At the r²SCAN shifted to the HSE06 gap level, Hf15SiO32 [No. 1] shows a zero-frequency electronic refractive index of 2.05, a high-frequency dielectric constant of 4.20, a n(589 nm) of 2.08, a birefringence Δn at long wavelengths of 0.060, a birefringence at 589 nm of 0.064 and an Abbe coefficient of 50.
At the r²SCAN+rVV10 shifted to the HSE06 gap level, TlAsBr4 [No. 15] shows a zero-frequency electronic refractive index of 2.35, a high-frequency dielectric constant of 5.54, a n(589 nm) of 2.56, a birefringence Δn at long wavelengths of 0.344, a birefringence at 589 nm of 0.531 and an Abbe coefficient of 7.2.
According to r²SCAN shifted to the HSE06 gap, Li5ScO4 [No. 10] has a zero-frequency electronic refractive index of 1.76, a high-frequency dielectric constant of 3.09, a n(589 nm) of 1.78, a birefringence Δn at long wavelengths of 0.046, a birefringence at 589 nm of 0.050 and an Abbe coefficient of 46.
According to r²SCAN+rVV10 shifted to the HSE06 gap, C2H5BrN6PbS [No. 14] has a zero-frequency electronic refractive index of 1.99, a high-frequency dielectric constant of 3.95, a n(589 nm) of 2.06, a birefringence Δn at long wavelengths of 0.087, a birefringence at 589 nm of 0.087 and an Abbe coefficient of 20.
At the r²SCAN shifted to the HSE06 gap level, CePN3 [No. 63] shows a zero-frequency electronic refractive index of 2.57, a high-frequency dielectric constant of 6.63, a n(589 nm) of 2.85, a birefringence Δn at long wavelengths of 0.113, a birefringence at 589 nm of 0.154 and an energy at which direct absorption first reaches 1 per micrometre of 2.63 eV.
At the r²SCAN+rVV10 shifted to the HSE06 gap level, C13H18N2OS [No. 9] shows a zero-frequency electronic refractive index of 1.77, a high-frequency dielectric constant of 3.15, a n(589 nm) of 1.82, a birefringence Δn at long wavelengths of 0.196, a birefringence at 589 nm of 0.225 and an Abbe coefficient of 21.
At the r²SCAN+rVV10 shifted to the HSE06 gap level, C14H14AgN5O2 [No. 13] shows a zero-frequency electronic refractive index of 1.87, a high-frequency dielectric constant of 3.50, a n(589 nm) of 1.97, a birefringence Δn at long wavelengths of 0.577, a birefringence at 589 nm of 0.722 and an energy at which direct absorption first reaches 1 per micrometre of 2.62 eV.
According to r²SCAN shifted to the HSE06 gap, CuSn(SO4)2 [No. 2] has a zero-frequency electronic refractive index of 1.82, a high-frequency dielectric constant of 3.32, a n(589 nm) of 1.85, a birefringence Δn at long wavelengths of 0.093, a birefringence at 589 nm of 0.106 and an Abbe coefficient of 40.
According to r²SCAN shifted to the HSE06 gap, Li4(OH)3I [P21/m] has a zero-frequency electronic refractive index of 1.61, a high-frequency dielectric constant of 2.58, a n(589 nm) of 1.63, a birefringence Δn at long wavelengths of 0.021, a birefringence at 589 nm of 0.021 and an Abbe coefficient of 36.
At the r²SCAN+rVV10 shifted to the HSE06 gap level, NaScCl4 [No. 60] shows a zero-frequency electronic refractive index of 1.75, a high-frequency dielectric constant of 3.06, a n(589 nm) of 1.78, a birefringence Δn at long wavelengths of 0.015, a birefringence at 589 nm of 0.016 and an Abbe coefficient of 32.
According to r²SCAN shifted to the HSE06 gap, PbCuF4 [No. 140] has a zero-frequency electronic refractive index of 1.68, a high-frequency dielectric constant of 2.82, a n(589 nm) of 1.70, a birefringence Δn at long wavelengths of 0.024, a birefringence at 589 nm of 0.027 and an Abbe coefficient of 39.
At the r²SCAN+U shifted to the HSE06 gap level, Li2CrO2 [No. 71] shows a zero-frequency electronic refractive index of 1.96, a high-frequency dielectric constant of 3.82, a n(589 nm) of 2.04, a birefringence Δn at long wavelengths of 0.184, a birefringence at 589 nm of 0.268 and an Abbe coefficient of 15.
According to r²SCAN+rVV10 shifted to the HSE06 gap, C3H5Cl3MnN2 [No. 15] has a zero-frequency electronic refractive index of 1.72, a high-frequency dielectric constant of 2.97, a n(589 nm) of 1.75, a birefringence Δn at long wavelengths of 0.092, a birefringence at 589 nm of 0.098 and an Abbe coefficient of 42.
At the r²SCAN+U shifted to the HSE06 gap level, Na2CoPdO4 [P2/m] shows a zero-frequency electronic refractive index of 2.35, a high-frequency dielectric constant of 5.52, a n(589 nm) of 2.57, a birefringence Δn at long wavelengths of 0.490, a birefringence at 589 nm of 0.750 and an energy at which direct absorption first reaches 1 per micrometre of 2.43 eV.
At the r²SCAN+rVV10 shifted to the HSE06 gap level, Na2Sc2PaSe6 [C2/m] shows a zero-frequency electronic refractive index of 2.40, a high-frequency dielectric constant of 5.76, a n(589 nm) of 2.43, a birefringence Δn at long wavelengths of 0.254, a birefringence at 589 nm of 0.253 and an energy at which direct absorption first reaches 1 per micrometre of 1.77 eV.
In the lab, GaTe (monoclinic, C2/m) shows an electronic permittivity of 6.97 (in the basal plane). According to r²SCAN+rVV10 shifted to the HSE06 gap, GaTe [No. 12] has a zero-frequency electronic refractive index of 2.90, a high-frequency dielectric constant of 8.43, a n(589 nm) of 3.30, a birefringence Δn at long wavelengths of 0.220, a birefringence at 589 nm of 0.228 and an energy at which direct absorption first reaches 1 per micrometre of 1.50 eV.
At the r²SCAN+rVV10 shifted to the HSE06 gap level, C5H18CeClO10 [No. 2] shows a zero-frequency electronic refractive index of 1.53, a high-frequency dielectric constant of 2.34, a n(589 nm) of 1.54, a birefringence Δn at long wavelengths of 0.058, a birefringence at 589 nm of 0.061 and an Abbe coefficient of 87.
At the r²SCAN shifted to the HSE06 gap level, TlCoTiS3 [No. 11] shows a zero-frequency electronic refractive index of 3.33, a high-frequency dielectric constant of 11.1, a n(589 nm) of 3.82, a birefringence Δn at long wavelengths of 0.675, a birefringence at 589 nm of 1.100 and an energy at which direct absorption first reaches 1 per micrometre of 1.16 eV.
At the r²SCAN shifted to the HSE06 gap level, NaSnClF2 [P21/m] shows a zero-frequency electronic refractive index of 1.80, a high-frequency dielectric constant of 3.22, a n(589 nm) of 1.85, a birefringence Δn at long wavelengths of 0.116, a birefringence at 589 nm of 0.133 and an Abbe coefficient of 22.
At the r²SCAN+rVV10 shifted to the HSE06 gap level, C14H8N2O4 [Pc] shows a zero-frequency electronic refractive index of 1.83, a high-frequency dielectric constant of 3.36, a n(589 nm) of 1.90, a birefringence Δn at long wavelengths of 0.477, a birefringence at 589 nm of 0.548 and an Abbe coefficient of 17.
According to r²SCAN shifted to the HSE06 gap, Zn3B7O13Cl [No. 219] has a zero-frequency electronic refractive index of 1.74, a high-frequency dielectric constant of 3.01, a n(589 nm) of 1.75, an Abbe coefficient of 71, an energy at which direct absorption first reaches 1 per micrometre of 7.03 eV and a computed absorption onset energy minus bandgap of 0.21 eV.
At the r²SCAN+rVV10 shifted to the HSE06 gap level, Cs2TaAt6 [No. 139] shows a zero-frequency electronic refractive index of 2.33, a high-frequency dielectric constant of 5.45, a n(589 nm) of 2.82, a birefringence Δn at long wavelengths of 0.148, a birefringence at 589 nm of 0.470 and an energy at which direct absorption first reaches 1 per micrometre of 2.11 eV.
According to r²SCAN+rVV10 shifted to the HSE06 gap, TeSe2 [No. 166] has a zero-frequency electronic refractive index of 4.66, a high-frequency dielectric constant of 21.7, a n(589 nm) of 5.54, a birefringence Δn at long wavelengths of 0.475, a birefringence at 589 nm of 0.339 and an energy at which direct absorption first reaches 1 per micrometre of 0.85 eV.
Measurements on KH2PO4 (I-42d) find an electronic permittivity of 2.16 (single crystal, at 500 nm, along c, square of index near 500 nm, not long-wavelength limit) and a size of the birefringence of 0.041 (single crystal, at 589 nm, negative uniaxial). Measurements on KH2PO4 (tetragonal, I-42d) find a refractive index of 1.51 (298 K). At the r²SCAN shifted to the HSE06 gap level, KH2PO4 [No. 9] shows a zero-frequency electronic refractive index of 1.51, a high-frequency dielectric constant of 2.27, a n(589 nm) of 1.52, a birefringence Δn at long wavelengths of 0.024, a birefringence at 589 nm of 0.024 and an Abbe coefficient of 87.
According to r²SCAN shifted to the HSE06 gap, CaGa2Se4 [No. 70] has a zero-frequency electronic refractive index of 2.48, a high-frequency dielectric constant of 6.13, a n(589 nm) of 2.63, a birefringence Δn at long wavelengths of 0.198, a birefringence at 589 nm of 0.243 and an Abbe coefficient of 13.
According to r²SCAN+U shifted to the HSE06 gap, RaCoF6 [No. 12] has a zero-frequency electronic refractive index of 1.70, a high-frequency dielectric constant of 2.89, a n(589 nm) of 1.74, a birefringence Δn at long wavelengths of 0.024, a birefringence at 589 nm of 0.027 and an Abbe coefficient of 25.
At the r²SCAN shifted to the HSE06 gap level, YAcO2Se [P4mm] shows a zero-frequency electronic refractive index of 2.10, a high-frequency dielectric constant of 4.42, a n(589 nm) of 2.17, a birefringence Δn at long wavelengths of 0.007, a birefringence at 589 nm of 0.009 and an Abbe coefficient of 23.
According to r²SCAN+rVV10 shifted to the HSE06 gap, C10H8AgClN2 [No. 15] has a zero-frequency electronic refractive index of 1.91, a high-frequency dielectric constant of 3.64, a n(589 nm) of 1.99, a birefringence Δn at long wavelengths of 0.399, a birefringence at 589 nm of 0.487 and an energy at which direct absorption first reaches 1 per micrometre of 2.70 eV.
At the r²SCAN+rVV10 shifted to the HSE06 gap level, CdSn2Cl6 [No. 12] shows a zero-frequency electronic refractive index of 2.14, a high-frequency dielectric constant of 4.56, a n(589 nm) of 2.22, a birefringence Δn at long wavelengths of 0.076, a birefringence at 589 nm of 0.084 and an Abbe coefficient of 19.
At the r²SCAN+U shifted to the HSE06 gap level, KNa4FeO4 [Pbca] shows a zero-frequency electronic refractive index of 1.69, a high-frequency dielectric constant of 2.86, a n(589 nm) of 1.74, a birefringence Δn at long wavelengths of 0.018, a birefringence at 589 nm of 0.021 and an Abbe coefficient of 20.
At the r²SCAN shifted to the HSE06 gap level, Ag3Sc(AsO4)2 [No. 12] shows a zero-frequency electronic refractive index of 1.95, a high-frequency dielectric constant of 3.79, a n(589 nm) of 1.99, a birefringence Δn at long wavelengths of 0.036, a birefringence at 589 nm of 0.039 and an Abbe coefficient of 27.
At the r²SCAN shifted to the HSE06 gap level, HfH2S [R3m] shows a zero-frequency electronic refractive index of 3.55, a high-frequency dielectric constant of 12.6, a n(589 nm) of 3.06, a birefringence Δn at long wavelengths of 0.787, a birefringence at 589 nm of 0.357 and an energy at which direct absorption first reaches 1 per micrometre of 1.18 eV.